Calculated properties

bare α-Al2O3(0001), reaction Al(CH3COO)* + CH3COOH(g) → Al(CH3COO)2* + H* (on O) at a top Al atom (originally bonded to 3 O), 1.37 nm² cell by ωB97M-V//r²SCAN+rVV10 (remark: not checked against measurements) => reaction energy of the ligand uptake step -3.72 eV
alpha-AlF3 (01-12), 5-fold coordinated site, reaction AlCl* + F* + SiCl4(g) → AlCl2* + SiFCl3(g) at a top Al atom (originally bonded to 5 F), 1.92 nm² cell by HSE06-D3(BJ)//r²SCAN+rVV10 (remark: not checked against measurements; a state may be metastable) => reaction energy of the ligand uptake step 0.01 eV